Computed values

Formula	Symmetry	System	Method	Remark	Result
1T-platinum disulphide	P3̄m1	H interstitial defect, in the growth limit that most favours this defect	r2SCAN+rVV10 with HSE06 band edges	further charges may be stable	formation energy E_f of the defect with charge +1 for a Fermi level at the top of the valence band 0.84 eV; formation energy E_f of the defect with charge 0 for a Fermi level at the top of the valence band 1.75 eV; formation energy E_f of the defect with charge -1 for a Fermi level at the top of the valence band 2.53 eV
monoclinic CaGe₂O₅	-	vacancy on the Ge sublattice, site multiplicity 4, Wyckoff letter e, coordinates 0 0.69 0.25	r2SCAN with HSE06 band edges	further charges may be stable	unpaired-electron count n_unp at a net charge of +3 1; unpaired-electron count n_unp at a net charge of +2 0.00; unpaired-electron count n_unp at a net charge of +1 1; unpaired-electron count n_unp at a net charge of 0 0.00; unpaired-electron count n_unp at a net charge of -2 0.00; unpaired-electron count n_unp at a net charge of -3 1